Ti2NbGe6 [C222] by GGA-PBE → cell volume per atom 16.2 Å³/atom
ordered In0.5Al0.5N [P3m1, #156] by GGA-PBE → cell volume per atom 13.4 Å³/atom
Hg2ZnTe3 [C2, #5], +2% (001) biaxial strain by GGA-PBE → cell volume per atom 32.7 Å³/atom
Pr5Mn19B2C4 [P6/mmm] by GGA-PBE → cell volume per atom 13.2 Å³/atom